Simulation summary

[r2SCAN meta-GGA] tetragonal Hf₂Ir₂Sn [P4/mbm, no. 127] (remark: metallic, and in good metals electrons carry most of the heat): B/G ratio = 2.52, P-wave velocity V_P = 4.25 km s⁻¹, transverse elastic wave velocity v_t = 2.16 km s⁻¹, mean sound speed = 2.42 km s⁻¹, characteristic Debye temperature Θ = 272 K, amorphous limit of the lattice thermal conductivity = 0.68 W m⁻¹ K⁻¹